First-principles data

According to HSE, the (10-10) surface of Y3CoAl3Sn2 in P-62m (6.2 Å film) has a work function of 3.72 eV. According to WC, the hexagonal Ag3Cu (10-10) surface in No. 194 (9.7 Å film) has a work function of 4.37 eV. At the HSE level, Be replacing Cu in tetragonal Cu2GeTe4Zn in No. 121 (1 in 8) shows a theoretical largest energy gap near the Fermi level of 0.281 eV and a theoretical occupied-unoccupied gap of 0.000 eV. At the r2SCAN+rVV10 level, a neutral O-site vacancy (site 2 of 4) in orthorhombic BaCaO6Sn2 in No. 31 (40-atom cell, from the pure elements) shows a ΔEf of 4.82 eV. According to GGA-PBEsol, Gd replacing La in cubic GeLa2Zn in No. 225 (1 in 16) has a unit-cell parameter a of 7.353 Å, an average bond length at the dopant site (8 nearest neighbors) of 3.123 Å and a lattice volume change on a per-atom basis of -0.731 %. At the r²SCAN level, a neutral C-site vacancy (next to 2 Ti, 3 V and 1 Zr) in triclinic C6Ti2V3Zr in No. 2 (24-atom cell) shows a density of states within about 0.4 eV of the Fermi energy of 0.403 states/eV per atom. According to r²SCAN, orthorhombic CF3La3O9Si2 in No. 38 (remark: doubtful: the cell and its end members may not have kept one structure) has an enthalpy of mixing ΔH_mix from the P-62m end members LaCO3F and LaSiO3F of 10.32 meV atom⁻¹. According to r2SCANh, Mg4Cd4S2AsTe5 in C2 (far pair) has a theoretical largest energy gap near the Fermi level of 1.139 eV, a theoretical occupied-unoccupied gap of 0.596 eV, a total magnetic moment per cell of 1.994 μB and a max. atomic spin moment ms of 0.337 μB. According to HLE17, Ga replacing P in orthorhombic Ag3PSe4 in No. 31 (1 in 4) has a theoretical largest energy gap near the Fermi level of 1.142 eV and a theoretical occupied-unoccupied gap of 0.000 eV. According to PBEsol+U+SOC, the orthorhombic Al2NiTb (001) surface in No. 63 (6.8 Å film) (remark: doubtful: it includes the strain energy of another functional's geometry) has a surface energy σ of 1.85 J/m2. According to mBEEF, orthorhombic B2Co3Mn in No. 42 has a density of states within about 0.4 eV of the Fermi energy of 0.531 states/eV per atom, a spin polarization near the Fermi level of -7.24 % and a max. atomic spin moment ms of 3.068 μB. According to GGA-PBEsol, Hf substituting for Nb (14-fold site) in Ta2Nb2W7Mo in P3m1 (1 in 6) has a density of states within about 0.4 eV of the Fermi energy of 0.516 states/eV per atom. At the SevenNet-0 (machine-learned potential) level, a neutral Zn-site vacancy (site 1 of 2) in orthorhombic CdSe4Zn3 in No. 25 (32-atom cell, from the pure elements) shows a ΔEf of 2.40 eV. At the GGA-PBEsol level, a neutral Ta antisite on the Nb site in orthorhombic N3NbTa2 in No. 38 (30-atom cell, from the pure elements) shows a ΔEf of 0.04 eV. At the HSE level, the tetragonal AlRh8 (110) surface in No. 139 (22.7 Å film) (remark: doubtful: it includes the strain energy of another functional's geometry) shows a surface energy σ of 2.21 J/m2. According to OFR2, Mn2CoAl in F-43m (remark: doubtful: the moment doesn't fit the electron count, so bands are partly filled on this k-mesh) has a max. atomic spin moment ms of 3.459 μB. According to r²SCAN, a neutral Pt antisite on the Ca site (20-fold site) in monoclinic Al2Ca3Pt7 in No. 12 (36-atom cell, from the pure elements) has a ΔEf of 2.34 eV. At the optB88-vdW level, a thin film exposing the (001) face of CSb2Ti4 (about 14 Å thick (on the ordered crystal's own axes)) shows a density of states within about 0.2 eV of the Fermi energy of 0.975 states/eV per atom. According to DFT-LDA, a (010)-oriented surface of monoclinic magnesium sesquicarbide (Mg2C3) in No. 12 (11.6 Å film) (remark: doubtful: it includes the strain energy of another functional's geometry) has a surface energy σ of 0.90 J/m2. At the HISS level, the orthorhombic GaNiV4 (100) surface in No. 65 (9.8 Å film) shows a density of states within about 0.2 eV of the Fermi energy of 0.520 states/eV per atom. At the HSE level, a neutral Sn-site vacancy in orthorhombic Cu4In3Sn in No. 25 (32-atom cell, from the pure elements) (remark: doubtful: it includes the strain energy of another functional's geometry) shows a ΔEf of 1.14 eV. According to HSE, Pt substituting for Si in alpha-cristobalite SiO2 in P41212 (1 in 8) has a theoretical largest energy gap near the Fermi level of 3.131 eV, a theoretical occupied-unoccupied gap of 1.677 eV, a total magnetic moment per cell of 2 μB and a max. atomic spin moment ms of 0.845 μB. Measurements on undoped SiO2 (amorphous, fused silica) find a band gap of 9.0 eV (298 K). According to r²SCAN, the tetragonal Cu2MnPt (100) surface in No. 139 (3.7 Å film) has a surface energy σ of 1.77 J/m2. According to EV93, the monoclinic Ca3PdZn8 (100) surface in No. 12 (4.4 Å film) has a theoretical electronic band gap of 0.00 eV. At the GGA-PBEsol level, the (101) surface of Sr4Zn in I4/m (14.9 Å film) shows a surface energy σ of 0.57 J/m2. According to DFT-LDA, the tetragonal ClKMoO5P (100) surface in No. 129 (9.7 Å film) has a net magnetic moment μ of 0.11 Bohr magnetons per atom. At the HISS+SOC level, the orthorhombic HfSi2Ta3 (110) surface in No. 42 (6.6 Å film) shows a density of states within about 0.2 eV of the Fermi energy of 0.549 states/eV per atom. At the v2-sregTM level, the hexagonal Se2SnTa (11-20) surface in No. 194 (6.8 Å film) (remark: doubtful) shows a work function of 4.37 eV. At the HSEsol level, hexagonal tantalum disilicide shows a theoretical electronic band gap of 0.00 eV. Experiment gives TaSi2 (P6422) a band gap of 0 eV (a metal, no gap). According to r2SCAN+rVV10, P replacing Se (next to 1 Bi and 2 Sb) in monoclinic Bi3Sb3Se2Te7 in No. 8 (1 in 6) (remark: doubtful: it includes the strain energy of another functional's geometry) has a substitutional energy of 1.31 eV. At the r²SCAN level, a neutral C-site vacancy in orthorhombic C2N2NbTi3 in No. 65 (32-atom cell, from the pure elements) shows a ΔEf of 0.81 eV. At the GGA-PBEsol level, the tetragonal CaCuMg (100) surface in No. 129 (12.7 Å film) shows a work function of 3.28 eV.